GaN, substitutional Pt impurity at the Ga site (Pt_{Ga}), spin magnetic moments of 1 and 2 μB in charge states +2 and +1, respectively by HISS + one-dimensional multiphonon theory with HSE06 coupling (remark: such values missed their lab check badly, and real capture can be far faster) -> direct multiphonon-emission cross section for valence-band hole capture at 300 K, q = +1 1.1e-16 cm²